DFT results

When Y3ScSi3 (P63/mcm) is calculated with DFT (r2SCAN), the mass per unit volume is 3.56 g/cm3, the decomposition energy (negative if stable) is 188 meV atom⁻¹, the cohesion energy is 5.01 eV atom⁻¹ and the density of states at the Fermi energy is 0.40 per eV per atom.
We ran r²SCAN+rVV10 on LaMnBi (P21/m, no. 11) and found that its mass per unit volume is 8.17 g/cm3, its cohesion energy is 3.93 eV atom⁻¹ and its density of states at the Fermi energy is 0.366 per eV per atom.
We ran r²SCAN+rVV10 on BAsO3 (P-1, no. 2) and found that its mass per unit volume is 3.43 g/cm3 and its cohesion energy is 5.43 eV atom⁻¹.
We ran DFT (r2SCAN) on YFe2B2 (I4/mmm, no. 139) and found that its mass per unit volume is 6.19 g/cm3, its decomposition energy (negative if stable) is 48 meV atom⁻¹, its cohesion energy is 5.51 eV atom⁻¹ and its density of states at the Fermi energy is 0.33 per eV per atom.
When Cu3AsP (P-3m1, no. 164) is calculated with r²SCAN+rVV10, the mass per unit volume is 6.42 g/cm3, the decomposition energy (negative if stable) is 85 meV atom⁻¹, the cohesion energy is 3.79 eV atom⁻¹ and the density of states at the Fermi energy is 0.25 per eV per atom.
We ran r²SCAN+U on CdMnO3 (R-3c, no. 167) and found that its mass per unit volume is 6.96 g/cm3 and its decomposition energy (negative if stable) is 96 meV atom⁻¹.
When CuGa2RhS5 (Pc, no. 7) is calculated with r²SCAN+rVV10, the mass per unit volume is 4.61 g/cm3, the decomposition energy (negative if stable) is 28 meV atom⁻¹ and the cohesion energy is 4.19 eV atom⁻¹.
When Ca2OSe (Pmmm, no. 47) is calculated with DFT (r2SCAN), the mass per unit volume is 3.55 g/cm3, the decomposition energy (negative if stable) is 60 meV atom⁻¹ and the cohesion energy is 5.09 eV atom⁻¹.
When ZnFe2GeN4 (I212121, no. 24) is calculated with DFT (r2SCAN), the mass per unit volume is 5.68 g/cm3, the decomposition energy (negative if stable) is 21 meV atom⁻¹ and the cohesion energy is 4.45 eV atom⁻¹.
We ran DFT (r2SCAN) on PtAu2MoO6 (P2/c, no. 13) and found that its mass per unit volume is 8.63 g/cm3, its decomposition energy (negative if stable) is 66 meV atom⁻¹ and its cohesion energy is 4.49 eV atom⁻¹.
When LiBa2BiO (P4/mmm) is calculated with r²SCAN+rVV10, the mass per unit volume is 6.07 g/cm3, the decomposition energy (negative if stable) is 137 meV atom⁻¹, the cohesion energy is 3.97 eV atom⁻¹ and the density of states at the Fermi energy is 0.01 per eV per atom.
We ran DFT (r2SCAN) on Sr2In3N2 (C2/m, no. 12) and found that its mass per unit volume is 6.08 g/cm3, its decomposition energy (negative if stable) is 73 meV atom⁻¹, its cohesion energy is 3.41 eV atom⁻¹ and its density of states at the Fermi energy is 0.04 per eV per atom.